Simulation summary

Formula  System  Method  Remark  net growth per cycle (GPC) of Si at 100 °C [atoms/nm²]  net growth per cycle (GPC) of Ti at 100 °C [atoms/nm²]
thermal ALD cycle Ti(CH3)Cl3 → purge → SiH4 → purge for Ti5Si3 on the Si/Ti-terminated (0001) surface of Ti5Si3  doses: 10 Pa for 2 s then 100 Pa for 10 s, with 5 s purges  a mean-field microkinetic model on rev-vdW-DF2 (worse than guessing on published processes)  this model missed its lab check; growth from the precursor alone may be false; the model has no sink for the precursor's carbon, so any that stays limits growth; saturation is unsure, as dense layers rebuild the surface; no growth of Ti5Si3, with solid TiC favoured; that may be false, as this functional puts deposition too far uphill  0.00  0.00